{"compound": "zinc-blende GaAs", "space_group": "F-43m", "system": "S on As's site next to Sn on Ga's site, in its lowest form at each charge", "method": "DD-r²SCAN", "minimum principal component of the elastic dipole tensor for q = 0 (positive = expansive) [eV]": 1.4, "second-largest principal component of the elastic dipole tensor for charge state 0 (positive if the defect expands the lattice) [eV]": 1.4, "elastic dipole tensor, max. principal value (q = 0, > 0 for expansion) [eV]": 13.7}
{"compound": "CaF2", "space_group": "Fm-3m", "system": "O on F's site next to a vacancy of F, in its lowest form at each charge", "method": "r2SCAN meta-GGA", "remark": "the supercell may bias an open shell's anisotropy; not checked against measurements", "P_min (q = +1, EF at VBM), lowest principal value of the elastic dipole tensor Pij (P > 0 for expansion) [eV]": 0.9, "middle principal elastic dipole moment at charge +1, Fermi level at VBM (sign convention: positive expands the crystal) [eV]": 1.9, "maximum eigenvalue of the elastic dipole tensor Pij for q = +1 and EF = E_VBM (positive = expansive) [eV]": 1.9}
{"compound": "β-Si3N4", "space_group": "#176", "system": "complex formed by a hafnium atom occupying a silicon lattice site and oxygen in an interstitial position, in its lowest form at each charge", "method": "DD-r²SCAN", "remark": "not checked against measurements", "minimum principal component of the elastic dipole tensor for q = 0 (positive = expansive) [eV]": 17.4, "second-largest principal component of the elastic dipole tensor for charge state 0 (positive if the defect expands the lattice) [eV]": 23.4, "elastic dipole tensor, max. principal value (q = 0, > 0 for expansion) [eV]": 30.6}
{"compound": "α-quartz SiO2", "space_group": "#154", "system": "complex formed by a carbon atom occupying an oxygen lattice site and a hafnium atom occupying a silicon lattice site, in its lowest form at each charge", "method": "HSE06 hybrid DFT", "remark": "the pair may not be bound; the supercell may bias an open shell's anisotropy; not checked against measurements", "minimum principal component of the elastic dipole tensor for q = 0 (positive = expansive) [eV]": -0.2, "second-largest principal component of the elastic dipole tensor for charge state 0 (positive if the defect expands the lattice) [eV]": 6.0, "elastic dipole tensor, max. principal value (q = 0, > 0 for expansion) [eV]": 13.9}
{"compound": "m-ZrO2", "system": "complex formed by a carbon atom occupying an oxygen lattice site and a chlorine atom occupying an oxygen lattice site, in its lowest form at each charge", "method": "r2SCAN meta-GGA", "remark": "not checked against measurements", "P_min (q = -1, EF at VBM), lowest principal value of the elastic dipole tensor Pij (P > 0 for expansion) [eV]": 10.2, "middle principal elastic dipole moment at charge -1, Fermi level at VBM (sign convention: positive expands the crystal) [eV]": 25.5, "maximum eigenvalue of the elastic dipole tensor Pij for q = -1 and EF = E_VBM (positive = expansive) [eV]": 32.4}
{"compound": "4H-SiC", "system": "complex formed by an aluminum atom occupying a silicon lattice site and a chlorine atom occupying a carbon lattice site, in its lowest form at each charge", "method": "DD-r²SCAN", "remark": "not checked against measurements", "P_min (q = +2, EF at VBM), lowest principal value of the elastic dipole tensor Pij (P > 0 for expansion) [eV]": 7.2, "middle principal elastic dipole moment at charge +2, Fermi level at VBM (sign convention: positive expands the crystal) [eV]": 23.7, "maximum eigenvalue of the elastic dipole tensor Pij for q = +2 and EF = E_VBM (positive = expansive) [eV]": 23.7}
{"compound": "zinc-blende SiGe", "space_group": "#216", "system": "complex formed by a phosphorus atom occupying a silicon lattice site and a silicon vacancy, an ordered alloy, in its lowest form at each charge", "method": "HSEsol", "remark": "the spin is unsure; not checked against measurements", "minimum principal component of the elastic dipole tensor for q = 0 (positive = expansive) [eV]": -20.9, "second-largest principal component of the elastic dipole tensor for charge state 0 (positive if the defect expands the lattice) [eV]": -9.0, "elastic dipole tensor, max. principal value (q = 0, > 0 for expansion) [eV]": -2.3}
{"compound": "monoclinic Ga2O3", "system": "complex formed by a chlorine atom occupying an oxygen lattice site and a zinc atom occupying a gallium lattice site, in its lowest form at each charge", "method": "HSEsol", "remark": "the supercell may bias an open shell's anisotropy; not checked against measurements", "P_min (q = +1, EF at VBM), lowest principal value of the elastic dipole tensor Pij (P > 0 for expansion) [eV]": 12.6, "middle principal elastic dipole moment at charge +1, Fermi level at VBM (sign convention: positive expands the crystal) [eV]": 15.6, "maximum eigenvalue of the elastic dipole tensor Pij for q = +1 and EF = E_VBM (positive = expansive) [eV]": 16.6}